Compound; Space group; Case; Functional; Result
trigonal Ni11Ir; P-3m1; -; r²SCAN+Gutzwiller; mass enhancement by the Gutzwiller approximation 1.20
tetragonal Cr5CoGa3; I4mm; bands: pbesol; PBEsol+Gutzwiller; "mass enhancement by the Gutzwiller approximation 1.19; electronic heat capacity coefficient γ by the Gutzwiller approximation, per formula unit 33.1 mJ/(mol K²); root-mean-square local moment along one axis by the Gutzwiller approximation, on the most magnetic site 1.96 μB"
hexagonal Hf2Zr2Mo3Mn5; P-6m2; -; PBEsol+Gutzwiller; "mass enhancement by the Gutzwiller approximation 1.22; electronic heat capacity coefficient γ by the Gutzwiller approximation, per formula unit 62.2 mJ/(mol K²); root-mean-square local moment along one axis by the Gutzwiller approximation, on the most magnetic site 2.01 μB"
MnP-type FeP; Pnma; bands: pbesol; PBEsol+Gutzwiller; "mass enhancement by the Gutzwiller approximation 1.20; electronic heat capacity coefficient γ by the Gutzwiller approximation, per formula unit 6.7 mJ/(mol K²); root-mean-square local moment along one axis by the Gutzwiller approximation, on the most magnetic site 1.58 μB"
tetragonal CrRu4Ga2Al; I4mm; -; PBEsol+Gutzwiller; "mass enhancement by the Gutzwiller approximation 1.10; electronic heat capacity coefficient γ by the Gutzwiller approximation, per formula unit 10.5 mJ/(mol K²); root-mean-square local moment along one axis by the Gutzwiller approximation, on the most magnetic site 1.76 μB"
rhombohedral ZrTi3CrMn3Fe4; R3m; u: 5.6, bands: pbesol; PBEsol+Gutzwiller with U = 5.6 eV; "mass enhancement by the Gutzwiller approximation 1.23; electronic heat capacity coefficient γ by the Gutzwiller approximation, per formula unit 61.3 mJ/(mol K²); root-mean-square local moment along one axis by the Gutzwiller approximation, on the most magnetic site 1.89 μB"